Computed values

ωB97X-D3(BJ) run on gaseous GeH3(hmds)⁻, doublet, anion of: (bis(trimethylsilyl)amino)germane (remark: the ion is at best metastable) finished: widest angle at germanium between Ge–H and Ge–N bonds = 159 degrees